Computed values

We ran r²SCAN+D3(BJ) on 2H-VS2 [P6_3/mmc] and found that its volume per atom is 17.5 Å3/atom.

When Ca3S2Se [P-3m1] ((10-10)-plane biaxial strain: -3.6%, cell clamped out of plane) is calculated with HLE16, the theoretical electronic band gap is 2.92 eV.

When AgY2NaSe4 [P2/m] (pressurized to 2 GPa) is calculated with GGA-PBEsol (remark: without LO-TO splitting), the highest phonon wavenumber at q = 0 (without LO–TO splitting) is 224 cm^-1.

When AgPdH3 [P63/mmc] is calculated with HSE, the N(E) within ~0.2 eV of EF is 0.110 states/eV per atom.